{"formula": "Mg2Zn2STeSe2", "sg": "Pmm2", "xc": "DFT (r2SCAN)", "remark": "doubtful", "hole mass (harmonic mean over directions) [m_e]": 0.524}
{"formula": "ZnCd4In2S8", "sg": "I-4m2", "xc": "DFT (PBEsol)", "hole mass (harmonic mean over directions) [m_e]": 0.402, "shear modulus (Hill average) [GPa]": 18.72, "Young's modulus (Hill average) [GPa]": 49.65, "elastic constant C11 [GPa]": 74.51, "elastic constant C12 [GPa]": 24.34, "elastic constant C13 [GPa]": 41.68}
{"formula": "ZnSnTeO6", "sg": "P312", "xc": "DFT (PBEsol)", "hole mass (harmonic mean over directions) [m_e]": 3.343, "shear modulus (Hill average) [GPa]": 47.60, "Young's modulus (Hill average) [GPa]": 127.4, "elastic constant C11 [GPa]": 271.4, "elastic constant C12 [GPa]": 141.8}
{"formula": "Ag2CdSnS2Se2", "sg": "Fmm2", "xc": "HLE17", "remark": "doubtful", "hole mass (harmonic mean over directions) [m_e]": 0.396}
{"formula": "SrZnO2", "sg": "R-3m", "xc": "DFT (r2SCAN)", "remark": "doubtful", "hole mass (harmonic mean over directions) [m_e]": 1.105}
{"formula": "GeSnTeSe", "sg": "Cm", "xc": "DFT (PBEsol)", "remark": "doubtful: the gap is so narrow that the bands may be inverted", "hole mass (harmonic mean over directions) [m_e]": 0.340}
{"formula": "BaSrCaB2O6", "sg": "Cm", "xc": "DFT (PBEsol)", "remark": "doubtful", "hole mass (harmonic mean over directions) [m_e]": 1.666}
{"formula": "KBiIn2I5Cl", "sg": "P1", "xc": "DFT (LDA)", "remark": "doubtful: it relaxed to a cell whose proportions differ from the given one's by over 8%", "hole mass (harmonic mean over directions) [m_e]": 1.220}
{"formula": "Cs2Mg2SnTe4", "sg": "C2/m", "xc": "DFT (LDA)", "hole mass (harmonic mean over directions) [m_e]": 0.726}
{"formula": "In4AlP5", "sg": "I-4m2", "xc": "DFT (PBEsol)", "hole mass (harmonic mean over directions) [m_e]": 0.175, "shear modulus (Hill average) [GPa]": 34.40, "Young's modulus (Hill average) [GPa]": 88.77, "elastic constant C11 [GPa]": 124.6, "elastic constant C12 [GPa]": 32.80}
{"formula": "Mg5VO6", "sg": "C2/m", "xc": "DFT (r2SCAN)", "remark": "doubtful", "hole mass (harmonic mean over directions) [m_e]": 5.521}
{"formula": "Cd2Hg2ZnS5", "sg": "I-4m2", "xc": "DFT (PBEsol)", "hole mass (harmonic mean over directions) [m_e]": 0.157, "shear modulus (Hill average) [GPa]": 19.04, "Young's modulus (Hill average) [GPa]": 51.96, "elastic constant C11 [GPa]": 95.15, "elastic constant C12 [GPa]": 38.81}